LiCaBi (Pnma), (100) surface, 7.7 Å film by DFT-PBEsol => VBM depth below vacuum 3.55 eV
BaCu2Sb2 (P4/nmm), neutral Ba vacancy, 30-atom cell, from the pure elements by DFT-r2SCAN => defect formation energy 4.05 eV
Ag15InSn4 (P4/mmm), neutral Sn-on-Ag antisite (site 4 of 6), 40-atom cell by BEEF-vdW (remark: doubtful) => N(E) within ~0.4 eV of EF 0.344 states/eV per atom
inverse Heusler CoMn₂Ge (F-43m), substitutional platinum on the cobalt site, 1 out of 8 by DFT-r2SCAN (remark: doubtful) => energy of substitution -1.66 eV
AgY₄ (I4/m) by MS0 => N(E) within ~0.4 eV of EF 1.272 states/eV per atom
AlCu₂Ta (P4/mmm) by DFT-PBEsol => ΔEf -0.12 eV per atom
AgBiTe2 (R-3m) by DFT-PBEsol => theoretical energy gap between occupied and unoccupied states 0.000 eV
Sn4PbGe3Se2Te6 (Pm) by PBE0 (remark: doubtful) => theoretical bandgap energy 1.08 eV
Ga₃BNAs₃ (P1), neutral hydrogen at an interstitial site, 32-atom simulation cell, with respect to the elemental phases by r2SCAN+rVV10 (remark: doubtful: it includes the strain energy of another functional's geometry) => defect formation energy -0.14 eV
Ga4TeSe3 (P21/m) by HSE06+D3(BJ) => theoretical largest gap near EF 1.579 eV, theoretical energy gap between occupied and unoccupied states 1.579 eV
HgCdMg₂Te₄ (I-4), substitutional bismuth on the tellurium site, 1 out of 16 by DFT-HSE06 => theoretical energy gap between occupied and unoccupied states 0.000 eV
Ni₂Pd₃Co₂ (R3m) by EAM (force field) (remark: without LO-TO splitting) => highest-frequency Γ mode without LO–TO splitting 289 cm^-1
Fe₅HfB₂ (Immm) by DFT-HSE06 => largest on-site spin moment 2.807 μ_B
PtRhScMg (F-43m), (110) surface plane, 6.7 Å thick film by DFT-r2SCAN => avg. NN distance rNN 2.684 Å, slab thickness between the outermost nuclei 4.859 Å, minimum distance between any two atoms 2.614 Å
Cd2SeTe (Pmn21), (100) surface, 6.7 Å film by DFT-r2SCAN => surface formation energy 0.32 J/m2
Ba3LaO4 (I4/mmm), (100) surface, 13.4 Å film by DFT-r2SCAN => avg. NN distance rNN 2.531 Å, slab thickness between the outermost nuclei 11.11 Å, minimum distance between any two atoms 2.307 Å